Hf2TaSSe5 [P3m1] | vdW-DF2 | density of states within about 0.4 eV of the Fermi level: 0.284 states/eV per atom
LaMnAl3 [R-3m], Co substituting for Mn, 1 in 7 | DFT (PBEsol) | density of states within about 0.4 eV of the Fermi level: 0.369 states/eV per atom
PtAu [R3̄m, no. 166] | BEEF-vdW | density of states within about 0.4 eV of the Fermi level: 0.696 states/eV per atom
In₅NAs₃Sb [Cm, no. 8] | r2SCAN meta-GGA | density of states within about 0.4 eV of the Fermi level: 0.084 states/eV per atom
Sr₂Au₄AgGa₃ [C222, no. 21] | HSE03 | density of states within about 0.4 eV of the Fermi level: 0.380 states/eV per atom
Pd₃NiSi₄ [Pm, no. 6] | HSE06 hybrid DFT | density of states within about 0.4 eV of the Fermi level: 0.237 states/eV per atom
Co₂Sb₃ [R3̄c, no. 167] | DFT (PBEsol) (remark: doubtful: the average over energy may be far from the value at the Fermi level itself, and can even change the other way) | density of states within about 0.4 eV of the Fermi level: 0.681 states/eV per atom
Ta₂VFe₃ [R3̄m, no. 166], substitutional Zr impurity at the vanadium site, 1 of 4 replaced | SOGGA | density of states within about 0.4 eV of the Fermi level: 1.212 states/eV per atom | spin polarisation near the Fermi level: -11.12 % | net spin moment of the cell: 14.92 μB | largest spin moment on one atom: 1.427 μB
6R-TaSe₂, substitutional Pd impurity at the Ta site (site 2 of 2), 1 of 8 replaced | r2SCAN meta-GGA | density of states within about 0.4 eV of the Fermi level: 0.334 states/eV per atom
Sc₄C₂F₃, substitutional B impurity at the C site in a sheet, 1 of 8 replaced | r2SCAN meta-GGA | density of states within about 0.4 eV of the Fermi level: 0.265 states/eV per atom
TaWSSe3 [P3m1] | HSE06 hybrid DFT | density of states within about 0.4 eV of the Fermi level: 0.295 states/eV per atom
Au₁₃Cu₂ [P1̄, no. 2], substitutional In impurity at the Au site (site 6 of 7), 1 of 26 replaced | r2SCAN meta-GGA | density of states within about 0.4 eV of the Fermi level: 0.263 states/eV per atom